First-principles data

Formula & Symmetry & Method & Elastic constant C44 [GPa] & Poisson's ratio (Hill average) & Longitudinal speed of sound in a polycrystal [km/s] & Transverse speed of sound in a polycrystal [km/s] & Elastic Debye temperature [K] \\
\hline
ordered Hf0.5Ti0.5As0.5P0.5 & P63mc & PET-MAD-S 1.6 (machine-learned potential) & 124.4 & 0.229 & 5.501 & 3.260 & 414.5 \\